magnesium hafnium nitride MgHf2N3 (C2/m) | r2SCAN meta-GGA | formation energy: -1.75 eV per atom